{"compound": "orthorhombic Ni₇UO₂(BO₄)₂(BO₃)₂", "space_group": "#58", "method": "r2SCAN+U", "density [g cm⁻³]": 5.89, "decomposition energy (negative if stable) [meV/atom]": -9}
{"compound": "LaSbO3", "space_group": "P21/m", "method": "r2SCAN", "density [g cm⁻³]": 6.36, "decomposition energy (negative if stable) [meV/atom]": 80, "cohesive energy [eV/atom]": 5.57}
{"compound": "orthorhombic HoNiSi₂", "space_group": "#63", "method": "r2SCAN", "density [g cm⁻³]": 7.31, "decomposition energy (negative if stable) [meV/atom]": -28, "DOS at the Fermi level [per eV per atom]": 0.33}
{"compound": "Ag8CrSb7S8", "space_group": "P1", "method": "r2SCAN+rVV10", "density [g cm⁻³]": 5.80, "decomposition energy (negative if stable) [meV/atom]": 171, "cohesive energy [eV/atom]": 3.14}